According to DFT-HSE06, Cd3MgSTe3 (space group Pm) has a highest zone-centre vibration of the computed cell of 304.8 cm⁻¹.

At the HISS level, Ca2MgVO4 (space group Cmmm) (remark: not the ground state) shows a highest zone-centre vibration of the computed cell of 592.2 cm⁻¹, a largest spin moment on one atom of 2.535 μB and an energy of mixing from Mg3VO4 and Ca3VO4 in the Cmmm structure of 104.8 meV/atom.

At the N12 level, Ba2H2BrCl3 (space group Pm) shows a highest zone-centre vibration of the computed cell of 4417 cm⁻¹ and an energy of mixing from BaHBr2 and BaHCl2 in the P2/m structure of 7.062 meV/atom.

At the HSE06+D3(BJ) level, TlHS (space group P-1) shows a highest zone-centre vibration of the computed cell of 4278 cm⁻¹.

At the PET-OMat-S (machine-learned potential) level, Ag3LiKNBr2 (space group R3m) shows a highest zone-centre vibration of the computed cell of 524.5 cm⁻¹.

According to DFT-r2SCAN, GaBN2 (space group Pmc21) has a highest zone-centre vibration of the computed cell of 1005 cm⁻¹ and an energy of mixing from GaN and BN in the P63mc structure of 246.2 meV/atom.

According to DFT-r2SCAN, Sr2CaSnO (space group P4/mmm) has a highest zone-centre vibration of the computed cell of 351.2 cm⁻¹.

According to r²SCAN+D3(BJ)-ATM, LuInV2O8 (space group I-4) has a highest zone-centre vibration of the computed cell of 839.3 cm⁻¹ and an energy of mixing from LuVO4 and InVO4 in the I41/a structure of 2.863 meV/atom.

According to PET-MAD-S 1.6 (machine-learned potential), BiIrS (space group P213) has a highest zone-centre vibration of the computed cell of 315.8 cm⁻¹.

According to DFT-PBEsol, InScO3 (space group Pmn21) has a highest zone-centre vibration of the computed cell of 621.7 cm⁻¹.

According to PET-OMat-S (machine-learned potential), InHg2Y3 (space group P4/mmm) has a highest zone-centre vibration of the computed cell of 168.8 cm⁻¹.

According to DFT-HSE06, InScAg2S4 (space group I-4) has a highest zone-centre vibration of the computed cell of 348.1 cm⁻¹ and an energy of mixing from AgInS2 and AgScS2 in the I-42d structure of 5.673 meV/atom.

According to PET-OMat-S (machine-learned potential), RuAu (space group Fddd) has a highest zone-centre vibration of the computed cell of 199.7 cm⁻¹.

According to DFT-r2SCAN, Ca4Sr3BaSb4 (space group Amm2) has a highest zone-centre vibration of the computed cell of 227.2 cm⁻¹ and an energy of mixing from SrCaSb and BaCaSb in the I4/mmm structure of 5.337 meV/atom.

At the DFT-r2SCAN level, Cu3TlS2 (space group C2/m) shows a highest zone-centre vibration of the computed cell of 328.4 cm⁻¹.

According to PET-OMat-S (machine-learned potential), ordered Al0.5In0.5Te (space group I222) has a highest zone-centre vibration of the computed cell of 286.9 cm⁻¹.

According to DFT-PBEsol, HgZnCa2As2 (space group Cm) has a highest zone-centre vibration of the computed cell of 212.9 cm⁻¹ and an energy of mixing from CaZnAs and CaHgAs in the C2/m structure of -16.17 meV/atom.

According to SevenNet-l3i5 (machine-learned potential), SnRh2Cr (space group I4/mmm) (+2% strain along the [110] axis, no transverse cell relaxation) has a highest zone-centre vibration of the computed cell of 216.2 cm⁻¹, an energy relative to the unstrained cell of 4.063 meV/atom and a uniaxial stress, positive in tension of 4.084 GPa.

According to PET-OMAD-S (machine-learned potential), InZn3Ag4La2 (space group Amm2) (remark: doubtful: it relaxed to a cell whose proportions differ from the given one's by over 8%) has a highest zone-centre vibration of the computed cell of 215.2 cm⁻¹ and an energy of mixing from LaAg2Zn2 and LaAg2In2 in the I4/mmm structure of -2.583 meV/atom.

At the WC level, ordered SnS0.75Se0.25 (space group Pmmm) shows a highest zone-centre vibration of the computed cell of 211.8 cm⁻¹.

At the BEEF-vdW level, SrBaCs2Cl6 (space group P4/m) shows a highest zone-centre vibration of the computed cell of 218.9 cm⁻¹.

According to PET-MAD-S 1.6 (machine-learned potential), MgHg2Se2Te (space group I-4m2) has a highest zone-centre vibration of the computed cell of 276.3 cm⁻¹.

According to vdW-DF2, ordered Mg0.5Cd0.5Se (space group I41/amd) has a highest zone-centre vibration of the computed cell of 192.7 cm⁻¹.

At the DFT-r2SCAN level, CdHg3ZnSTe4 (space group Cm) shows a highest zone-centre vibration of the computed cell of 280.1 cm⁻¹ and an energy of mixing from Cd4ZnSTe4 and Hg4ZnSTe4 in the Cm structure of -10.11 meV/atom.

At the DFT-HSE06 level, CdMgSeS (space group I41md) shows a highest zone-centre vibration of the computed cell of 265.4 cm⁻¹ and an energy of mixing from MgCdS2 and MgCdSe2 in the I41/amd structure of 10.15 meV/atom.

At the DFT-PBEsol level, zinc-blende magnesium selenide shows a highest zone-centre vibration of the computed cell of 314.8 cm⁻¹.

According to PET-OMAD-S (machine-learned potential), WPbO3 (space group Pm-3m) has a highest zone-centre vibration of the computed cell of 701.0 cm⁻¹.

At the DFT-r2SCAN level, nickel cyanamide (space group P-6m2) shows a highest zone-centre vibration of the computed cell of 2205 cm⁻¹ and a largest spin moment on one atom of 1.547 μB.

At the MACE-MPA-0 (machine-learned potential) level, 9R-ZnS (space group R3m) shows a highest zone-centre vibration of the computed cell of 311.2 cm⁻¹.

According to SevenNet-l3i5 (machine-learned potential), Au4Cr (space group C2/m) (+4.5% (001) biaxial strain, out-of-plane dimension fixed) has a highest zone-centre vibration of the computed cell of 116.2 cm⁻¹.

At the r²SCAN+D4 level, GaTlO2Cl2 (space group C2/c) shows a highest zone-centre vibration of the computed cell of 687.9 cm⁻¹ and an energy of mixing from TlOCl and GaOCl in the Pmmn structure of 16.88 meV/atom.

According to DFT (LDA), ZnCa2BaO4 (space group Cmmm) has a highest zone-centre vibration of the computed cell of 498.8 cm⁻¹.